crystal & space group & system & theory & remark & photon energy at which absorption reaches 1 per μm [eV] \\
\hline
monoclinic TiSnO$_{4}$ & P2/c & gap: HSE06, wavelength: 589, thickness: 500 & r2SCAN with independent particles and HSE06's gap, where absorption reaches 1 per μm & by direct transitions alone, 0.29 eV above the indirect gap & 4.65 \\
olivine-type Ca$_{2}$SiSe$_{4}$ & - & - & r2SCAN+rVV10 with independent particles and HSE06's gap, where absorption reaches 1 per μm & 0.36 eV above the gap & 3.82 \\
triclinic Pb$_{2}$(BO$_{3}$)F & P1 & gap: HSE06, wavelength: 589, thickness: 500 & r2SCAN with independent particles and HSE06's gap, where absorption reaches 1 per μm & by direct transitions alone, 0.18 eV above the indirect gap & 4.31 \\
tetragonal RbCd$_{4}$As$_{3}$ & P4/mmm & - & r2SCAN+rVV10 with independent particles and r2SCAN+rVV10's gap, where absorption reaches 1 per μm & - & 0.60 \\
orthorhombic zinc aluminum selenide & Pmm2 & gap: HSE06, wavelength: 589, thickness: 500 & r2SCAN with independent particles and HSE06's gap, where absorption reaches 1 per μm & 0.95 eV above the gap & 3.07 \\
NaNbTe₂ (sodium niobium telluride) & P6₃/mmc, #194 & gap: HSE06, wavelength: 1064, thickness: 500 & r2SCAN+rVV10 with independent particles and HSE06's gap, where absorption reaches 1 per μm & by direct transitions alone, 0.34 eV above the indirect gap & 1.15 \\
tetragonal SrTiCl$_{6}$ & P4$_{2}$/m & - & r2SCAN+rVV10 with independent particles and HSE06's gap, where absorption reaches 1 per μm & - & 3.49 \\
tetragonal CaBe$_{2}$N$_{2}$ & I4/mcm & - & r2SCAN with independent particles and HSE06's gap, where absorption reaches 1 per μm & by direct transitions alone, 0.82 eV above the indirect gap & 4.50 \\
triclinic AgNbMoO$_{6}$ & P$\bar{1}$ & - & r2SCAN with independent particles and HSE06's gap, where absorption reaches 1 per μm & - & 2.83 \\
trigonal CdSb$_{2}$O$_{6}$ & P$\bar{3}$1m & - & r2SCAN with independent particles and HSE06's gap, where absorption reaches 1 per μm & by direct transitions alone, 0.34 eV above the indirect gap & 3.88 \\
monoclinic LiYSe$_{2}$ & Cm & - & r2SCAN+rVV10 with independent particles and HSE06's gap, where absorption reaches 1 per μm & by direct transitions alone, 1.35 eV above the indirect gap & 2.87 \\
KInTe2 & I4/mcm & - & r2SCAN+rVV10 with independent particles and HSE06's gap, where absorption reaches 1 per μm & by direct transitions alone, 0.79 eV above the indirect gap & 2.51 \\
orthorhombic cadmium diphosphide & - & - & r2SCAN with independent particles and r2SCAN's gap, where absorption reaches 1 per μm & by direct transitions alone, 0.35 eV above the indirect gap & 1.98 \\
Ge2Sb2Te5 & R-3m & - & r2SCAN+D4 with independent particles and r2SCAN+D4's gap, where absorption reaches 1 per μm & by direct transitions alone, 0.12 eV above the indirect gap & 0.52 \\
cubic Cs$_{2}$CuSbCl$_{6}$ & - & - & r2SCAN+rVV10 with independent particles and HSE06's gap, where absorption reaches 1 per μm & by direct transitions alone, 1.17 eV above the indirect gap & 2.83 \\
rhombohedral Ba$_{2}$NI & R$\bar{3}$m & - & r2SCAN+rVV10 with independent particles and HSE06's gap, where absorption reaches 1 per μm & 0.54 eV above the gap & 2.45 \\
orthorhombic CsScO$_{2}$ & Pna2$_{1}$ & gap: HSE06, wavelength: 589, thickness: 500 & r2SCAN+rVV10 with independent particles and HSE06's gap, where absorption reaches 1 per μm & 0.76 eV above the gap & 6.07 \\
LiSrSb & Pnma & gap: HSE06, wavelength: 589, thickness: 500 & r2SCAN+rVV10 with independent particles and HSE06's gap, where absorption reaches 1 per μm & - & 1.75 \\
K2LiInP2 & Ibam & - & r2SCAN+rVV10 with independent particles and r2SCAN+rVV10's gap, where absorption reaches 1 per μm & by direct transitions alone, 0.18 eV above the indirect gap & 1.94 \\
rhombohedral Na$_{4}$SrSb$_{2}$ & R$\bar{3}$m & - & r2SCAN+rVV10 with independent particles and r2SCAN+rVV10's gap, where absorption reaches 1 per μm & by direct transitions alone, 0.14 eV above the indirect gap & 1.44 \\
ilmenite cadmium metastannate & R$\bar{3}$ & - & r2SCAN with independent particles and r2SCAN's gap, where absorption reaches 1 per μm & by direct transitions alone, 0.54 eV above the indirect gap & 2.34 \\
tetragonal Cs$_{3}$Nb(O$_{2}$)$_{4}$ & I$\bar{4}$2m & - & r2SCAN with independent particles and HSE06's gap, where absorption reaches 1 per μm & by direct transitions alone, 0.19 eV above the indirect gap & 4.86 \\
tetragonal Tl$_{2}$I$_{3}$Br & I4mm & gap: HSE06, wavelength: 1550, thickness: 500 & r2SCAN+rVV10 with independent particles and HSE06's gap, where absorption reaches 1 per μm & by direct transitions alone, 0.39 eV above the indirect gap & 2.52 \\
Ga6S7 & P-3m1 & gap: own, wavelength: 1550, thickness: 500 & r2SCAN with independent particles and r2SCAN's gap, where absorption reaches 1 per μm & 1.35 eV above the gap & 2.43 \\
K2CuGaP2 & Ibam & - & r2SCAN+rVV10 with independent particles and HSE06's gap, where absorption reaches 1 per μm & 0.97 eV above the gap & 1.97 \\
Cs2SnI4 & I4/mmm & - & r2SCAN+rVV10 with independent particles and HSE06's gap, where absorption reaches 1 per μm & - & 1.17 \\
monoclinic Sr$_{2}$(O$_{2}$)F$_{2}$ & C2/m & - & an independent-particle absorption spectrum (r2SCAN, shifted to HSE06's gap) & by direct transitions alone, 0.17 eV above the indirect gap & 5.59 \\
KAuCl₃ (potassium gold chloride) & C2/m, #12 & - & r2SCAN+rVV10 with independent particles and HSE06's gap, where absorption reaches 1 per μm & by direct transitions alone, 0.04 eV above the indirect gap & 1.41 \\
monoclinic Cd$_{2}$PCl$_{2}$ & P2$_{1}$/c & - & r2SCAN+rVV10 with independent particles and HSE06's gap, where absorption reaches 1 per μm & by direct transitions alone, 0.77 eV above the indirect gap & 3.15 \\
trigonal antimony selenobromide & P3m1 & - & r2SCAN+rVV10 with independent particles and r2SCAN+rVV10's gap, where absorption reaches 1 per μm & by direct transitions alone, 0.11 eV above the indirect gap & 1.19 \\
AsTeI & C2/m & - & r2SCAN+rVV10 with independent particles and HSE06's gap, where absorption reaches 1 per μm & by direct transitions alone, 0.65 eV above the indirect gap & 1.63 \\
orthorhombic Cs$_{2}$BaO$_{2}$ & Pbcn & - & r2SCAN+rVV10 with independent particles and HSE06's gap, where absorption reaches 1 per μm & 1.00 eV above the gap & 3.84 \\